{"compound": "C11H10AuCl4N", "space_group": "P-1", "method": "r2SCAN+rVV10", "volume [Å³ per atom]": 12.1}